Computed values

Crystal & Space group & Case & Functional & Result \\
\hline
Fe4Co2PtNi & P4/mmm & neutral antisite iron on the cobalt sublattice (FeCo), 32 atoms per supercell & PBEsol & average outward movement of the atoms coordinating the defect site 0.025 Å; maximum host-atom displacement 0.062 Å \\
(001) orthorhombic perovskite ZnGeO3 surface & - & 10.0 Å thick layer & r²SCAN+rVV10 & electron affinity 5.31 eV \\